Calculated properties

At the GGA-PBEsol level, polar orthorhombic (Pca21) Hf0.5Zr0.5O2 with Al on 6.25% of the cation sites and compensating vacancies on 1.56% of the O sites (clamped to the polar phase's (001) plane at -3% biaxial strain, in its own lowest orientation, one quasi-random Hf15Zr15Al2O63 cell) (remark: not checked against measurements) shows a shortest cell edge in the pseudocubic setting of 4.864 Å, an intermediate pseudocubic lattice parameter of 5.073 Å and a longest pseudocubic lattice parameter of 5.287 Å.